First-principles data

| crystal | functional | remark | shortest N–Sc bond length between adsorbate and surface [angstrom] | minimum Si-Si bond length between adsorbate and surface [angstrom] | shortest Si–Sc bond length between adsorbate and surface [angstrom] | shortest H–Sc bond length between adsorbate and surface [angstrom] | intra-adsorbate C–N bond length [angstrom] | intra-adsorbate N–Si bond length [angstrom] |
|---|---|---|---|---|---|---|---|---|
| SiH3N(CH3)2(ads) on the mixed Sc–Si termination of ScSi(010) (unit cell edges c < a < b) | rev-vdW-DF2 | some starts fell apart, so it may be short-lived | 2.43 | 2.33 | 3.05 | 2.08 | 1.48 | 1.86 |